Calculated properties

- amorphous SiO2 surface bearing 4.1 OH groups per nm², reaction O-H* + InCp → O-In* + CpH (InCp = (cyclopentadienyl)indium), lateral cell area 1.45 nm², under 10 Pa of gas: transition-state theory on HSE06-D3(BJ)//r²SCAN+rVV10 (remark: not checked against measurements; one patch of a glass that a learned potential made; the slab has a lower form) Arrhenius activation energy of desorption of the gaseous product (250 °C) 0.48 eV, log10 of the rate constant of desorption of the gaseous product in s⁻¹ (250 °C) 11.2
- amorphous HfO2 surface bearing 6.7 OH groups per nm², reaction O-H* + SiMe3(NEt2) → O-SiMe3* + HNEt2 (SiMe3(NEt2) = (diethylamino)trimethylsilane), lateral cell area 1.19 nm², under 10 Pa of gas: transition-state theory on HSE06-D3(BJ)//r²SCAN+rVV10 (remark: not checked against measurements; one patch of a glass that a learned potential made) Arrhenius activation energy of desorption of the gaseous product (250 °C) 0.60 eV, log10 of the rate constant of desorption of the gaseous product in s⁻¹ (250 °C) 11.2
- amorphous Al2O3 surface bearing 7.2 OH groups per nm², reaction OH* + benzotriazole → C6H4N3* + H2O, lateral cell area 1.11 nm², under 10 Pa of gas: transition-state theory on ωB97M-V//r²SCAN+rVV10 (remark: not checked against measurements; one patch of a glass that a learned potential made; other bonds change too; the slab has a lower form) Arrhenius activation energy of desorption of the gaseous product (250 °C) 0.67 eV, log10 of the rate constant of desorption of the gaseous product in s⁻¹ (250 °C) 10.9
- TiN(111) surface with 1 ML of NH at the lattice positions of the next N layer, reaction N-H* + HfCl4 → N-HfCl3* + HCl, lateral cell area 0.93 nm², under 10 Pa of gas: transition-state theory on optB88-vdW//r²SCAN+rVV10 (remark: not checked against measurements) Arrhenius activation energy of desorption of the gaseous product (250 °C) 0.38 eV, log10 of the rate constant of desorption of the gaseous product in s⁻¹ (250 °C) 10.7
- a-Si3N4 surface bearing 4.3 NH2 groups and 4.3 NH groups per nm², reaction N-H* + Si2Cl6 → N-Si(SiCl3)Cl2* + HCl, lateral cell area 1.16 nm², under 10 Pa of gas: transition-state theory on rev-vdW-DF2//r²SCAN+rVV10 (remark: not checked against measurements; its edge-sharing tetrahedra may be unusually reactive; one patch of a glass that a learned potential made; the adsorbed by-product has given its proton to another atom; the slab has a lower form) Arrhenius activation energy of desorption of the gaseous product (250 °C) 0.64 eV, log10 of the rate constant of desorption of the gaseous product in s⁻¹ (250 °C) 10.4
- amorphous Ta2O5 surface bearing 4.7 OH groups per nm², reaction Mo(cht)(CO)3 → Mo(cht)(CO)2* + CO (Mo(cht)(CO)3 = tricarbonyl(cycloheptatriene)molybdenum), lateral cell area 1.27 nm², under 10 Pa of gas: transition-state theory on r²SCAN+rVV10 (remark: not checked against measurements; one patch of a glass that a learned potential made; other bonds change too; the slab has a lower form) Arrhenius activation energy of desorption of the gaseous product (250 °C) 0.43 eV, log10 of the prefactor of desorption of the gaseous product in s⁻¹ (250 °C) 15.4, log10 of the rate constant of desorption of the gaseous product in s⁻¹ (250 °C) 11.2
- Cu2O(100) surface bearing 5.6 bridging OH groups per nm², representing the native oxide of copper, reaction O-H* + MoCl5 → O-MoCl4* + HCl, lateral cell area 1.43 nm², under 10 Pa of gas: transition-state theory on rev-vdW-DF2//r²SCAN+rVV10 (remark: not checked against measurements) Arrhenius activation energy of desorption of the gaseous product (250 °C) 0.30 eV, log10 of the rate constant of desorption of the gaseous product in s⁻¹ (250 °C) 12.8
- amorphous InGaZnO4 with 6.9 OH per nm², reaction [C4H9S]* + MoO2Cl2 → Cl* + [C4H9S]MoO2Cl at a full inhibitor layer of butanethiol (bound by BuSH + OH* → C4H9S* + H2O; 5.2 per nm²), 1.16 nm² cell, gas at 10 Pa: transition-state theory on r²SCAN+rVV10 (remark: not checked against measurements; one patch of a glass that a learned potential made; the slab has a lower form; with estimated vibrations) Arrhenius activation energy of desorption of the gaseous product (400 °C) 0.73 eV, log10 of the prefactor of desorption of the gaseous product in s⁻¹ (400 °C) 18.6, log10 of the rate constant of desorption of the gaseous product in s⁻¹ (400 °C) 13.1